Pd5TlAs (P4/mmm) (r2SCAN structure) was studied in r²SCAN + SOC + Boltzmann transport with a constant relaxation time (remark: the same calculation in r2SCAN missed its lab check on Hall coefficients for a constant mean free path; a component's sign depends on the scattering that is assumed), where its weak-field ordinary Hall coefficient at 295 K with the magnetic field along the a axis equals 3.56 ×10⁻¹⁰ m³/C, its low-field ordinary Hall coeff. (295 K, B ∥ c, n-type negative) equals 5.16 ×10⁻¹⁰ m³/C and its direction-averaged ordinary low-field Hall coefficient RH at 295 K (negative for electrons) equals 4.10 ×10⁻¹⁰ m³/C.

Within HSE06 + Boltzmann transport with a constant mean free path, AuGaHf (P-6m2) (r²SCAN geometry) (remark: the same calculation in r2SCAN missed its lab check; the mean Hall coefficient's sign depends on the scattering that is assumed) is found to have a weak-field ordinary Hall coefficient at 295 K with the magnetic field along the a axis of -23.1 ×10⁻¹⁰ m³/C, a low-field ordinary Hall coeff. (295 K, B ∥ c, n-type negative) of 21.8 ×10⁻¹⁰ m³/C and a direction-averaged ordinary low-field Hall coefficient RH at 295 K (negative for electrons) of -8.11 ×10⁻¹⁰ m³/C.

RhSnY (P-62m) (r²SCAN geometry) was studied in r²SCAN + SOC + Boltzmann transport with a constant relaxation time (remark: the same calculation in r2SCAN missed its lab check on Hall coefficients for a constant mean free path; a component's sign depends on the scattering that is assumed; so anisotropic that a polycrystal's value can lie far from the mean), where its weak-field ordinary Hall coefficient at 295 K with the magnetic field along the a axis equals 1.90 ×10⁻¹⁰ m³/C, its low-field ordinary Hall coeff. (295 K, B ∥ c, n-type negative) equals 13.6 ×10⁻¹⁰ m³/C and its direction-averaged ordinary low-field Hall coefficient RH at 295 K (negative for electrons) equals 5.79 ×10⁻¹⁰ m³/C.

Within r²SCAN + Boltzmann transport with a constant mean free path, Hf2SnC MAX phase (P63/mmc) (r2SCAN structure) (remark: this method missed its lab check) is found to have a weak-field ordinary Hall coefficient at 295 K with the magnetic field along the a axis of -1.35 ×10⁻¹⁰ m³/C, a low-field ordinary Hall coeff. (295 K, B ∥ c, n-type negative) of -1.31 ×10⁻¹⁰ m³/C and a direction-averaged ordinary low-field Hall coefficient RH at 295 K (negative for electrons) of -1.33 ×10⁻¹⁰ m³/C.

IrTe2 (C2/m) (r2SCAN structure, axes b < c < a) was studied in HSE06 + Boltzmann transport with a constant relaxation time (remark: the same calculation in r2SCAN missed its lab check on Hall coefficients for a constant mean free path; so anisotropic that a polycrystal's value can lie far from the mean), where its direction-averaged ordinary low-field Hall coefficient RH at 295 K (negative for electrons) equals 1.31 ×10⁻¹⁰ m³/C.

LaMgRh (Pnma) (r2SCAN cell and atomic positions, with c > a > b) was studied in PBEsol + Boltzmann transport with a constant mean free path (remark: the same calculation in r2SCAN missed its lab check; so anisotropic that a polycrystal's value can lie far from the mean), where its weak-field ordinary Hall coefficient at 295 K with the magnetic field along the a axis equals -5.01 ×10⁻¹⁰ m³/C, its weak-field ordinary Hall coefficient at 295 K with the magnetic field along the b axis equals -5.84 ×10⁻¹⁰ m³/C, its low-field ordinary Hall coeff. (295 K, B ∥ c, n-type negative) equals 0.172 ×10⁻¹⁰ m³/C and its direction-averaged ordinary low-field Hall coefficient RH at 295 K (negative for electrons) equals -3.56 ×10⁻¹⁰ m³/C.

Within HSE06 + Boltzmann transport with a constant relaxation time, L21 Pt2ScSn (r²SCAN geometry) (remark: the same calculation in r2SCAN missed its lab check on Hall coefficients for a constant mean free path; the lattice has imaginary phonons at 295 K in one or more functionals) is found to have an ordinary RH at 295 K (low-field limit, negative if electron-like) of 1.68 ×10⁻¹⁰ m³/C.

L12 scandium trialuminide (r²SCAN geometry) was studied in PBEsol + Boltzmann transport with a constant mean free path (remark: the same calculation in r2SCAN missed its lab check), where its ordinary RH at 295 K (low-field limit, negative if electron-like) equals -0.318 ×10⁻¹⁰ m³/C.

CSTi2 MAX phase (r²SCAN geometry) was studied in HSE06 + Boltzmann transport with a constant relaxation time (remark: the same calculation in r2SCAN missed its lab check on Hall coefficients for a constant mean free path), where its weak-field ordinary Hall coefficient at 295 K with the magnetic field along the a axis equals -18.8 ×10⁻¹⁰ m³/C, its low-field ordinary Hall coeff. (295 K, B ∥ c, n-type negative) equals -10.8 ×10⁻¹⁰ m³/C and its direction-averaged ordinary low-field Hall coefficient RH at 295 K (negative for electrons) equals -16.1 ×10⁻¹⁰ m³/C.

Within PBEsol + Boltzmann transport with a constant mean free path, hcp Ca (P63/mmc) (r2SCAN structure) (remark: the same calculation in r2SCAN missed its lab check; the mean Hall coefficient's sign depends on the scattering that is assumed) is found to have a weak-field ordinary Hall coefficient at 295 K with the magnetic field along the a axis of 3.03 ×10⁻¹⁰ m³/C, a low-field ordinary Hall coeff. (295 K, B ∥ c, n-type negative) of 8.16 ×10⁻¹⁰ m³/C and a direction-averaged ordinary low-field Hall coefficient RH at 295 K (negative for electrons) of 4.74 ×10⁻¹⁰ m³/C.

Within r²SCAN + SOC + Boltzmann transport with a constant relaxation time, HfMo2 (P63/mmc) (r²SCAN geometry) (remark: the same calculation in r2SCAN missed its lab check on Hall coefficients for a constant mean free path) is found to have a weak-field ordinary Hall coefficient at 295 K with the magnetic field along the a axis of -0.609 ×10⁻¹⁰ m³/C, a low-field ordinary Hall coeff. (295 K, B ∥ c, n-type negative) of 5.23 ×10⁻¹⁰ m³/C and a direction-averaged ordinary low-field Hall coefficient RH at 295 K (negative for electrons) of 1.34 ×10⁻¹⁰ m³/C.

Within r²SCAN + SOC + Boltzmann transport with a constant mean free path, Ge3Ir2Lu3 (Cmcm) (r2SCAN-optimized geometry with lattice parameters a < b < c) (remark: the same calculation in r2SCAN missed its lab check; the mean Hall coefficient's sign depends on the scattering that is assumed; so anisotropic that a polycrystal's value can lie far from the mean) is found to have a weak-field ordinary Hall coefficient at 295 K with the magnetic field along the a axis of -7.33 ×10⁻¹⁰ m³/C, a weak-field ordinary Hall coefficient at 295 K with the magnetic field along the b axis of 2.94 ×10⁻¹⁰ m³/C, a low-field ordinary Hall coeff. (295 K, B ∥ c, n-type negative) of 2.32 ×10⁻¹⁰ m³/C and a direction-averaged ordinary low-field Hall coefficient RH at 295 K (negative for electrons) of -0.691 ×10⁻¹⁰ m³/C.

Within LAK + Boltzmann transport with a constant mean free path, Pt3Zr5 (P63/mcm) (r²SCAN geometry) (remark: the same calculation in r2SCAN missed its lab check; may not be converged; so anisotropic that a polycrystal's value can lie far from the mean) is found to have a weak-field ordinary Hall coefficient at 295 K with the magnetic field along the a axis of 2.29 ×10⁻¹⁰ m³/C, a low-field ordinary Hall coeff. (295 K, B ∥ c, n-type negative) of 6.01 ×10⁻¹⁰ m³/C and a direction-averaged ordinary low-field Hall coefficient RH at 295 K (negative for electrons) of 3.53 ×10⁻¹⁰ m³/C.

Within r²SCAN + Boltzmann transport with a constant relaxation time, GeNiTa (Pnma) (r2SCAN cell and atomic positions, with c > a > b) (remark: this method missed its lab check on Hall coefficients for a constant mean free path; a component's sign depends on the scattering that is assumed) is found to have a weak-field ordinary Hall coefficient at 295 K with the magnetic field along the a axis of 3.35 ×10⁻¹⁰ m³/C, a weak-field ordinary Hall coefficient at 295 K with the magnetic field along the b axis of 1.99 ×10⁻¹⁰ m³/C, a low-field ordinary Hall coeff. (295 K, B ∥ c, n-type negative) of -0.574 ×10⁻¹⁰ m³/C and a direction-averaged ordinary low-field Hall coefficient RH at 295 K (negative for electrons) of 1.59 ×10⁻¹⁰ m³/C.

Within PBEsol + Boltzmann transport with a constant relaxation time, In3Lu5 (P63/mcm) (r²SCAN geometry) (remark: the same calculation in r2SCAN missed its lab check on Hall coefficients for a constant mean free path; a lower, magnetic state may exist; a component's sign depends on the scattering that is assumed) is found to have a weak-field ordinary Hall coefficient at 295 K with the magnetic field along the a axis of -3.16 ×10⁻¹⁰ m³/C, a low-field ordinary Hall coeff. (295 K, B ∥ c, n-type negative) of 8.96 ×10⁻¹⁰ m³/C and a direction-averaged ordinary low-field Hall coefficient RH at 295 K (negative for electrons) of 0.882 ×10⁻¹⁰ m³/C.

Within r²SCAN + SOC + Boltzmann transport with a constant mean free path, Ag (Fm-3m) (r2SCAN structure) (remark: the same calculation in r2SCAN missed its lab check) is found to have an ordinary RH at 295 K (low-field limit, negative if electron-like) of -0.710 ×10⁻¹⁰ m³/C.